Computed values

Calculations on monoclinic SnTaNbO6 (space group Cm) (+0.5% isotropic strain within the (001) plane) with r²SCAN yield an atomic volume of 15 Å³/atom.

With LDA, we obtain for tetragonal NiCuIn4 (space group P4/mmm) (external pressure of 6 GPa) (remark: without LO-TO splitting) a highest optical phonon frequency at Γ of 234 cm⁻¹.

Calculations on rhombohedral Ba2PdSe (space group R-3m) with PET-OMat-S (machine-learned potential) yield an atomic volume of 37 Å³/atom.

Calculations on tetragonal Mg4Ga4PN3 (space group I4mm) with HSE06 yield an atomic volume of 15 Å³/atom.

Calculations on hexagonal Cs6Br5Cl (space group P-62m) with r²SCAN yield an atomic volume of 48 Å³/atom.

With HSE06, we obtain for chalcopyrite ZnGeP2 (space group I-42d) (+3.6% biaxial strain in the (001) plane, other dimensions held) a computed E_gap of 1.8 eV. In experiments on unstrained ZnGeP2 (chalcopyrite, I-42d), the band gap is 2.2 eV (0 K, direct).

With PBEsol, we obtain for cubic PtAlGe (space group F-43m) a second-order elastic constant C44 of 39.67 GPa, a VRH Poisson's ratio of 0.391, a polycrystalline longitudinal sound velocity of 4.361 km s⁻¹, a transverse acoustic velocity v_T in polycrystalline form of 1.846 km s⁻¹ and a Debye temperature Θ_D from the average sound velocity of 240.3 K.

Calculations on monoclinic ordered BeZnTe0.5Se1.5 (space group Pm) (+2% isotropic strain within the (100) plane) with r2SCAN+SOC yield a computed direct gap E_g,dir of 1.802 eV.

With HSE06, we obtain for Pb5Ge2Si3 (space group Imm2) an electronic DOS in a window of about ±0.2 eV centered on the Fermi energy of 0.328 states/eV per atom.

Calculations on tetragonal ZrNb2Mo3 (space group P4/mmm) (constrained to the TiNb2Mo3 lattice) with r²SCAN yield a phonon-limited basal-plane resistivity at 300 K of 8.121 μΩ·cm, a ρ_c (phonon-limited, 300 K) of 10.24 μΩ·cm, an e-ph coupling constant of 0.468 and a mean free path l_e of conduction electrons at 300 K of 7.676 nm.

With PBEsol, we obtain for D022 vanadium trialuminide (uniaxial [100] strain of +1.6%, laterally clamped) an electronic DOS in a window of about ±0.2 eV centered on the Fermi energy of 0.257 states/eV per atom, an average v_F of 1.974 10⁵ m/s, a ΔE vs. the undeformed cell of 2.687 meV atom⁻¹ and a tension-positive uniaxial stress of 3.666 GPa.

With PET-OMAD-S (machine-learned potential), we obtain for cubic Nb3W5 (space group Im-3m) an atomic volume of 16 Å³/atom.

With PBEsol, we obtain for K2YBiSeS3 (space group Pm) a transverse acoustic velocity v_T in polycrystalline form of 2.443 km s⁻¹ and a Debye temperature Θ_D from the average sound velocity of 270.4 K.

With OFR2, we obtain for MoP (space group P-6m2) (+1.5% biaxial strain in the (0001) plane) an electronic DOS in a window of about ±0.2 eV centered on the Fermi energy of 0.440 states/eV per atom, an average v_F of 5.600 10⁵ m/s, a ΔE vs. the undeformed cell of 7.350 meV atom⁻¹ and a mean in-plane stress σ_∥ (positive = tensile) of 5.547 GPa.

With LDA, we obtain for tetragonal silver aluminium selenide (AgAlSe2) (space group P4_2/m) (remark: doubtful: it includes the strain energy of another functional's geometry) a ΔE relative to I-42d of 111.0 meV atom⁻¹.

With HSE06, we obtain for orthorhombic Cu2CdGeS2Se2 (space group Fmm2) a unit-cell edge length a of 7.958 Å, a b lattice parameter of 8.022 Å, a c-axis length of 10.87 Å, a mass density of 5.111 g cm⁻³, an average nearest-neighbor distance ⟨d_NN⟩ of 2.342 Å and a shortest S nearest-neighbour distance of 2.258 Å.